Computed values

1. •N≡Ga3 dangling bond with an added H, near the interface of Si3N4 on polar-face GaN, distance from interface 2 1.0 Å, within GaN, (000-1) N-face in contact with Si3N4: DFT-HSE06 (remark: one site in one model; a lower structure may be missing; not checked against measurements) E_b,H (positive if bound) w.r.t. interstitial H 4.9 Å into GaN at E_F = E_V(GaN) 1.03 eV, dissociation energy to interstitial H 4.9 Å inside the GaN, Fermi level at the middle of the GaN band gap 2.40 eV, H binding energy, interstitial reference 4.9 Å into the GaN (positive = bound), n-type limit with E_F at the GaN CBM 2.40 eV